| Compound | Case | Functional | Remark | Piezoelectric coupling coefficient kt^2 [%] |
|---|---|---|---|---|
| wurtzite-structure AlN with 8.33% of its cation sites occupied by B | film orientation (0001), +3% biaxial strain, Al44B4N48 simulation cell, one quasi-random structure | LDA | the same calculation in r2SCAN+rVV10 missed its lab check | 16.9 |
| wurtzite AlN with Mg on 8.33% of the cation sites and Ti on 8.33% of the cation sites | (0001) film at 0% biaxial strain, one quasi-random Al40Mg4Ti4N48 cell | PBEsol | the same calculation in r2SCAN+rVV10 missed its lab check | 11.2 |
| wurtzite-structure Al0.83Sc0.17N with 12.5% of its cation sites occupied by In | fully relaxed Al34Sc8In6N48 supercell, one special quasi-random structure | r2SCAN+rVV10 | this method missed its lab check | 10.3 |
| wurtzite GaN co-doped with Mg on 2.08% of cation sites and O on 2.08% of anion sites | fully relaxed Ga47MgN47O supercell, one special quasi-random structure | HSE06 | not checked against measurements | 1.7 |
| wurtzite AlN alloyed with Ca and Ge at 25% and 25% of the cation sites, respectively | fully relaxed Al24Ca12Ge12N48 supercell, one special quasi-random structure | r2SCAN+rVV10 | this method missed its lab check | 6.8 |
| wurtzite GaN with Sc on 50% of the cation sites | (0001) film at +2% biaxial strain, one quasi-random Ga24Sc24N48 cell | r2SCAN+rVV10 | not checked against measurements | 39.6 |
| wurtzite Al0.75Sc0.25N with Mg on 4.17% of the cation sites and Zr on 4.17% of the cation sites | stress-free, one quasi-random Al32Sc12Zr2Mg2N48 cell | r2SCAN+rVV10 | this method missed its lab check | 18.6 |
| wurtzite-structure AlN with 27.1% of its cation sites occupied by Sc | film orientation (0001), +1% biaxial strain, Al35Sc13N48 simulation cell, one quasi-random structure | LDA | the same calculation in r2SCAN+rVV10 missed its lab check | 26.5 |
| wurtzite AlN alloyed with B and Gd at 16.7% and 16.7% of the cation sites, respectively | fully relaxed Al32B8Gd8N48 supercell, one special quasi-random structure | r2SCAN | the same calculation in r2SCAN+rVV10 missed its lab check | 6.3 |
| wurtzite GaN with Mg on 6.25% of the cation sites and Mo on 2.08% of the cation sites | stress-free, one quasi-random Ga44Mg3MoN48 cell | HSE06 | not checked against measurements | 1.7 |
| germanium-doped wurtzite AlN (12.5% of the cation sites) with 4.17% compensating cation vacancies | fully relaxed Al40Ge6N48 supercell, one special quasi-random structure | PBEsol | the same calculation in r2SCAN+rVV10 missed its lab check | 7.3 |
| wurtzite Al0.75Sc0.25N with Be on 18.8% of the cation sites and compensating vacancies on 6.25% of the N sites | stress-free, one quasi-random Al27Sc12Be9N45 cell | LDA | the same calculation in r2SCAN+rVV10 missed its lab check | 26.8 |
| wurtzite AlN with Be on 12.5% of the cation sites and Sn on 12.5% of the cation sites | stress-free, one quasi-random Al36Be6Sn6N48 cell | PBEsol | the same calculation in r2SCAN+rVV10 missed its lab check | 7.4 |
| wurtzite GaN with Be on 4.17% of the cation sites and Sn on 4.17% of the cation sites | stress-free, one quasi-random Ga44Be2Sn2N48 cell | r2SCAN | not checked against measurements | 1.4 |
| wurtzite AlN alloyed with Ca and Hf at 8.33% and 8.33% of the cation sites, respectively | film orientation (0001), +3% biaxial strain, Al40Ca4Hf4N48 simulation cell, one quasi-random structure | r2SCAN | the same calculation in r2SCAN+rVV10 missed its lab check | 20.3 |
| wurtzite AlN alloyed with Be and Si at 16.7% and 16.7% of the cation sites, respectively | fully relaxed Al32Be8Si8N48 supercell, one special quasi-random structure | HSE06 | the same calculation in r2SCAN+rVV10 missed its lab check | 4.8 |
| La-doped wurtzite AlN with La on 16.7% of cation sites, filling adjacent (0001) planes one after another | Al40La8N48 supercell, cell shape and volume relaxed to zero stress | r2SCAN+rVV10 | this method missed its lab check | 5.4 |
| wurtzite-structure GaN with 20.8% of its cation sites occupied by B | fully relaxed Ga38B10N48 supercell, one special quasi-random structure | r2SCAN | not checked against measurements; functionals disagree widely | 0.0 |
| wurtzite GaN alloyed with Zn and Sn at 4.17% and 4.17% of the cation sites, respectively | fully relaxed Ga44Zn2Sn2N48 supercell, one special quasi-random structure | PBEsol | not checked against measurements | 1.6 |
| wurtzite-structure AlN with 33.3% of its cation sites occupied by In | film orientation (0001), -1% biaxial strain, Al32In16N48 simulation cell, one quasi-random structure | r2SCAN+rVV10 | this method missed its lab check | 3.9 |
| wurtzite GaN with Ca on 12.5% of the cation sites and Ti on 12.5% of the cation sites | stress-free, one quasi-random Ga36Ca6Ti6N48 cell | HSE06 | not checked against measurements | 3.7 |
| wurtzite GaN alloyed with Ca and Si at 4.17% and 4.17% of the cation sites, respectively | fully relaxed Ga44Ca2Si2N48 supercell, one special quasi-random structure | LDA | not checked against measurements | 1.9 |
| wurtzite GaN alloyed with Zn and Ta at 33.3% and 16.7% of the cation sites, respectively | fully relaxed Ga24Zn16Ta8N48 supercell, one special quasi-random structure | PBEsol | not checked against measurements | 5.8 |
| ZnO in the wurtzite structure | (0001) film, -1% epitaxial strain | PBEsol | not checked against measurements | 5.4 |